Ta2CrS6 (C2/m, monoclinic), freestanding sheet, 1 layer by r2SCAN+D3(BJ) => mean NN distance 2.397 angstrom, thickness between the outermost atoms 2.910 angstrom, lattice parameter along the a axis 3.392 angstrom, lattice parameter b 17.60 angstrom
PtNi2Al3 (Pmmm, orthorhombic), In substitutional on Al (In_Al) (next to 6 Al, 6 Ni and 2 Pt), 1 in 12 by HISS => density of states N(E) averaged over approximately E_F ± 0.4 eV 0.271 states/eV per atom